DFT results

[PBE0-D3(BJ)//ωB97X-D3(BJ)] gas-phase dissociative electron attachment e⁻ + BMe(PH3) → B(PH3) + CH3⁻ (remark: not checked against measurements; a ground state's spin is unsure): thermochemical threshold at 0 K = 3.97 eV